Simulation summary

[RPBE + transition-state theory with r2SCAN vibrations] HfSi in Pnma, 0.2 at.% excess Hf (remark: the same calculation in r2SCAN missed its lab check on diffusion in compounds; a lower path may exist): activation energy for net-transport (non-tracer) diffusion of Hf along the c axis at 300 °C = 2.98 eV, log10 of the mass-transport (non-tracer) diffusion coefficient of Hf along the c axis in cm²/s at 100 °C = -46.8, log10 of the mass-transport (non-tracer) diffusion coefficient of Hf along the c axis in cm²/s at 300 °C = -32.3, log10 of the mass-transport (non-tracer) diffusion coefficient of Hf along the c axis in cm²/s at 400 °C = -28.5